Mn4Fe3Ga2 (P-1) was studied in r²SCAN, where its formation energy from the elements equals -0.1 eV/atom.

Within r²SCAN, TaWC (P3m1) is found to have a N_5d(EF) of Ta in states/(eV·Ta atom) of 0.39, a N_5d(EF) of W in states/(eV·W atom) of 0.50 and a N_2p(EF) of C in states/(eV·C atom) of 0.057.

MgNbIrZn (F-43m) was studied in r2SCAN shifted to the HSE06 gap, where its α_direct at λ = 589 nm equals 79 per μm and its ideal solar conversion efficiency of a 0.5 micron thick PV cell without phonon-assisted absorption equals 6.8 %.

RbPN2 (C2/c) was studied in r²SCAN, where its formation energy from the elements equals -0.7 eV/atom.

CeCuGeH (P-3m1) was studied in HSE, where its largest sphere-integrated Ce moment magnitude equals 0.97 μB.

Within r²SCAN, YIr3Cu2 (P6/mmm) is found to have a width of the photon-energy range with hyperbolic dispersion of 0.00 eV and an avg. Im ε_inter for λ from 800 to 2500 nm of 62.

Ir3PdSi4 (Pm) was studied in r²SCAN, where its shear elastic modulus equals 102 GPa, its modulus of elasticity in tension equals 263 GPa, its negative ratio of transverse to axial strain equals 0.29, its mass density equals 11.5 g/cc, its incompressibility K equals 207 GPa and its universal anisotropic index equals 0.50.

Within r²SCAN, SrCe2PN5 (I4/mcm) is found to have a Ce 5d orbital occupancy per atom of 1.6, a centre of gravity of the occupied Ce 5d states with respect to the top of the valence band of -3.27 eV, a Ce 4f orbital occupancy per atom of 1.0, a centre of gravity of the occupied Ce 4f states with respect to the top of the valence band of -1.50 eV, a P 3p orbital occupancy per atom of 1.1 and a centre of gravity of the occupied P 3p states with respect to the top of the valence band of -5.26 eV.

Ba2SrCaPt (P4/mmm) was studied in r²SCAN, where its EFG tensor eigenvalue Vzz for Ba equals -7.70 ×10²¹ V/m², its Ba-site field-gradient asymmetry parameter equals 0.17, its magnitude of CQ(Ba) equals 43.9 MHz, its position of the highest-frequency peak in the barium NQR spectrum equals 22.1 MHz, its EFG tensor eigenvalue Vzz for Sr equals -7.66 ×10²¹ V/m² and its Sr-site field-gradient asymmetry parameter equals 0.00.

BaSb2S4 (P21/c) was studied in r2SCAN+rVV10, where its formation energy from the elements equals -1.0 eV/atom.

ZnPtCl6 (C2) was studied in r2SCAN+rVV10, where its theoretical smallest direct band-gap energy Eg,dir equals 2.25 eV and its theoretical band gap with SOC equals 2.10 eV.

Within r2SCAN+rVV10, Cs2RbScBi2 (Ibam) is found to have a mean atomic volume of 46 Å^3/atom.